compound, case, theory, result
first transition state in the aqueous cleavage of the Si-N bond of SiF3-NHSiH3 (a cluster model of silicon nitride) by F⁻, "1 further explicit water, etchant at 1 mol/L, associative path; at this point: Si-F forms", ωB97M-V/SMD//B3LYP-D4, Si-N WBO (bond to leaving group) 0.86; net atomic charge of the silicon centre from intrinsic atomic orbitals 2.06 e; IAO partial charge of the leaving nitrogen atom -1.24 e; Si-F Wiberg bond order (forming bond) 0.06
third intermediate in the aqueous cleavage of the Si-N bond of Si(NH2)3-NHSiH3 (a cluster model of silicon nitride) by water (helped by F⁻), "3 further explicit waters, etchant at 1 mol/L, associative path; at this point: adduct", ωB97M-V/SMD//B3LYP-D4, Si-N WBO (bond to leaving group) 0.38; net atomic charge of the silicon centre from intrinsic atomic orbitals 1.70 e; IAO partial charge of the leaving nitrogen atom -0.95 e; Wiberg bond index (WBI) for the new Si-O bond 0.89
second transition state in the aqueous cleavage of the Si-N bond of Si(OH)3-N(CH3)2 (a cluster model of SiCN) by acid hydrolysis with H3O⁺, "3 further explicit waters, etchant at 1 mol/L, associative path; at this point: Si-N breaks and 4 H transfers", ωB97M-V/SMD//B3LYP-D4, Si-N WBO (bond to leaving group) 0.23; net atomic charge of the silicon centre from intrinsic atomic orbitals 1.89 e; IAO partial charge of the leaving nitrogen atom -0.50 e
first transition state of the Si-N bond-breaking wet-etch reaction of Si(NHSiH₃)F₂-NHSiH₃ (SiN_x cluster model) with aqueous HF₂⁻, "3 further explicit waters, etchant at 1 mol/L, associative path; at this point: Si-F forms", ωB97M-V/SMD//B3LYP-D4, Si-N WBO (bond to leaving group) 0.82; net atomic charge of the silicon centre from intrinsic atomic orbitals 1.95 e; IAO partial charge of the leaving nitrogen atom -1.21 e; Si-F Wiberg bond order (forming bond) 0.06